Simulation summary

Compound & Space group & Case & Theory & Remark & Result \\
\hline
monoclinic hafnium oxide & - & Mo$_{\mathrm{i}}$ center, charge -3, spin 1/2, about C1 symmetry, nucleus: Mo with 4 O at 2.10 to 2.23 Å and 6 Hf at 2.55 to 2.75 Å, part of the defect and with the most spin & r²SCAN on HSE06 geometries & transition-metal guests' couplings missed their lab check; this charge is never the stable one; the orbital term is left out, and may be large & isotropic ⁹⁵Mo hyperfine coupling a -170 MHz; axial ⁹⁵Mo hyperfine coupling b (A∥ = a + 2b) -17.2 MHz \\
stack of α-In2Se3-type In2S3 (fourfold side down), α-In2Se3-type In2S3 (fourfold side up) and α-In2Se3-type In2S3 (fourfold side down) (bottom to top) in AbBcA BaCcB CaAbC stacking & - & stacking order: bottom → top, anions: uppercase & HSE06 on r²SCAN+rVV10 geometries & not checked against measurements & calculated band gap 1.77 eV \\
SiF$_2$I$_2$ on tetragonal MoSi$_2$(112) with Si termination & - & - & rev-vdW-DF2 & this method missed its lab check & adsorption energy (negative if bound) -0.55 eV; formation energy (against HF(g), SiH4(g), HI(g) and H2(g)) -4.31 eV \\
gaseous Mn(EtCp)2⁻ & - & singlet, anion of: bis(ethylcyclopentadienyl)manganese & B2GP-PLYP-D3(BJ)//ωB97X-D3(BJ) & - & electronic energy of the quintet relative to the singlet 1.51 eV \\
Mo(110)-(2×1) with 0.5 ML of O in threefold hollow sites & - & N atom (bonded to N, and to 2 Mo of the surface) of intact adsorbed N2O, surface coverage 0.89 nm⁻² & r²SCAN ΔSCF on r²SCAN+rVV10 geometries & at best metastable, as a reacted form is lower & core-level N 1s binding energy (from the Fermi level, calibrated to one measured line) 397.20 eV \\
aqueous speciation reaction [As(OH)$_3$] + C$_2$H$_2$O$_4$ = [As(C$_2$O$_4$)(OH)(H$_2$O)] + H$_2$O & - & ligand, in any protonation state: oxalate & PBE0-D3(BJ)/SMD//B3LYP-D4 with 12 explicit outer waters & not checked against measurements, and ωB97M-V/SMD's mean absolute error on binding constants is 1.8 log units; a structure keeps a stray imaginary mode & log10 of the equilibrium constant at 25 °C -4.5 \\
loss of Br⁻ from TaCl$_3$Br on gas-phase electron attachment to leave neutral TaCl$_3$ & - & - & B2GP-PLYP-D3(BJ)//ωB97X-D3(BJ) & not checked against measurements; a ground state's spin is unsure & thermochemical threshold energy at 0 K 0.55 eV \\
gas-phase proton-transfer reaction TaBr$_5$ + HI → TaBr$_4$I + HBr & - & - & PW6B95-D3(BJ)//ωB97X-D3(BJ) & the same calculation in ωB97M-V missed its lab check on activation energies & activation enthalpy at 298 K (from separated reactants, singlet path) 12.4 kJ/mol \\
trisilylamine adsorbed on a free sheet of graphene & - & coverage 0.77 per nm², intact & rev-vdW-DF2//r²SCAN+rVV10 & not checked against measurements & adsorption energy (negative if bound) -0.52 eV \\
amorphous InGaZnO4 (cooled at 3 K/ps) & - & O atom (bonded to 3 In and 1 Ga; 3.94 Å from the defect) at interstitial H (charge +1; as a hydroxyl; nearest metals Ga at 2.3 Å, In at 2.5 Å, In at 2.8 Å, In at 3.1 Å and Zn at 3.2 Å) & DFT (r2SCAN) & not checked against measurements; a learned potential made the glass; without the cell's charged background, about 0.2 eV higher per unit of positive charge; with the core hole its sign may differ & initial-state O 1s binding-energy shift (relative to its element's mean in the defect-free film) -0.16 eV; initial-state O 1s binding-energy shift (relative to the same atom without the defect) 0.08 eV \\
SiMe2Cl2 adsorbed on bare CoSi2(111), ending in a Si-Co-Si trilayer & - & molecular adsorption, coverage 0.91 nm⁻² & rev-vdW-DF2 & not checked against measurements; at best metastable, as a reacted form is lower in r2SCAN+rVV10 & adsorption energy (negative if bound) -0.40 eV \\
V_O near the a-Al$_2$O$_3$/bixbyite-In$_2$O$_3$(001) interface & - & 5.2 Å into the amorphous Al2O3 from interface 1, total charge +1, reaction: H in the O vacancy → the vacancy + H on a nearby anion & DFT (r2SCAN) & one path at one site in one model; may include a change elsewhere in the stack; the products have a lower arrangement; not checked against measurements & reverse barrier 0.14 eV; reaction energy (final less initial state) 2.42 eV \\
hydroxylated ($\bar{1}$11) face of monoclinic-phase ZrO$_2$ bearing 4.5 bridging OH groups per square nanometer & - & C atom (in C6H6N; bonded to H and 2 C; one of 4 alike) of the adsorbed product of the step OH* + aniline → NHPh* + H2O, surface coverage 0.75 nm⁻² & r²SCAN ΔSCF on r²SCAN+rVV10 geometries & not checked against measurements; the product may have lower forms & core-level C 1s binding-energy shift (relative to C bonded to H and 2 C in gaseous aniline, 1.39 and 1.40 Å from its heavy neighbours) -1.08 eV; initial-state part of the C 1s shift (relative to C bonded to H and 2 C in gaseous aniline, 1.39 and 1.40 Å from its heavy neighbours) 0.23 eV; final-state (screening) part of the C 1s shift (relative to C bonded to H and 2 C in gaseous aniline, 1.39 and 1.40 Å from its heavy neighbours) -1.31 eV \\
gas-phase dissociative electron attachment e⁻ + InMe(NH3) → In(NH3) + CH3⁻ & - & - & PBE0-D3(BJ)//ωB97X-D3(BJ) & not checked against measurements & thermochemical threshold energy at 0 K 2.25 eV \\
amorphous SiO$_2$ with 4.1 OH per nm² plus the O-WF$_5$* groups left by O-H* + WF$_6$ → O-WF$_5$* + HF & - & reaction WF5* + H2 → WHF4* + HF, 1.45 nm² surface unit cell, gas-phase pressure of 10 Pa & transition-state theory on r²SCAN+rVV10 & not checked against measurements; one patch of a glass that a learned potential made; the reference surface relaxed to a lower form; the slab has a lower form & Arrhenius activation energy of the reaction from the adsorbed state (250 °C) 1.62 eV; log10 of the prefactor of the reaction from the adsorbed state in s⁻¹ (250 °C) 9.8; log10 of the rate constant of the reaction from the adsorbed state in s⁻¹ (250 °C) -5.9; log10 of the reverse rate constant in s⁻¹ (250 °C) 10.1; log10 of the reaction probability per collision (250 °C) -18.8 \\
extra Ca atom in OSG (SiCOH) with a methyl group on every Si & - & midgap Fermi level & DD-PBE0 on r²SCAN geometries & not checked against measurements; the glass is a bond-switching model & most stable charge state 2 e \\
O-vacancy defect near the interface of an amorphous SiO$_2$ film on amorphous InGaZnO$_4$ (model #2) & - & site in the amorphous InGaZnO$_4$ film, 1.3 Å off interface 2, bonds to 2 indium and 1 zinc & DFT (r2SCAN) & one site in one model; shallow levels aren't counted; a lower structure may be missing & stable charge across the gap of amorphous InGaZnO4 2 e \\
bixbyite indium oxide & Ia$\bar{3}$ & V$_{\mathrm{O}}$–V$_{\mathrm{O}}$ center, N↑ − N↓ equivalent to 1 μB at q = +3 and 0 μB at q = +2, higher-lying local minimum at q = +3 & HISS & one charge is never the lowest (negative U); the pair isn't bound at some charges; from an extrapolated curve; such barriers missed their lab check, and real ones can be far lower & classical capture barrier from the configuration-coordinate curves (electron capture at charge +3) 0.46 eV \\
the gas-phase dissociative ionization e⁻ + POCl → PO⁺ + Cl + 2 e⁻ & - & - & r²SCAN-D4//ωB97X-D3(BJ) & not checked against measurements & thermochemical threshold energy at 0 K 12.45 eV \\
free-standing pristine monolayer h-BN & - & - & r²SCAN+rVV10 & - & in-plane lattice constant 2.498 Å \\
amorphous Si2N2O with 1.7 NH2, 3.4 OH and 3.4 NH per nm² & - & reaction aniline → NHPh* + H* (by N-H scission, opening one of the surface's Si-N bonds), 1.18 nm² cell & ωB97M-V//r²SCAN+rVV10 & not checked against measurements; its edge-sharing tetrahedra may be unusually reactive; one patch of a glass that a learned potential made; the slab has a lower form & reaction energy (from the separated reactants to the adsorbed products) -0.87 eV \\
Si(100)-(2×1), with one OH and one H on each dimer, and every OH on the same side of the row & - & N atom (in C5H9N2, which has no bond to the surface; bonded to 3 C; one of 2 alike) of reacted 1,3-dimethylimidazol-2-ylidene (turned into C5H9N2 (with H from the slab, with no bond to the surface)), coverage 0.85 per nm² & r²SCAN on r²SCAN+rVV10 geometries & other products may be lower & Bader charge of N (ground state) -1.35 e; range of the initial-state N 1s shifts over the like atoms (highest less lowest) 0.16 eV \\
the gas-phase protolysis MoF6 + HI → MoF5I + HF & - & - & ωB97X-D3(BJ) & - & activation entropy at 298 K and 1 bar (from separated reactants, singlet path) -134.0 J/(mol K); zero-point contribution to the activation enthalpy (from separated reactants, singlet path) 1.9 kJ/mol \\
reaction 3 Al(CH3)3(g) + NiCl2(g) → NiAl(s) + 2 Al(CH3)2Cl(g) + 5 CH3(g) & - & - & ωB97M-V with measured sublimation enthalpies and rev-vdW-DF2's formation energy of the solid & this method missed its lab check & reaction enthalpy at 298 K 3.82 eV \\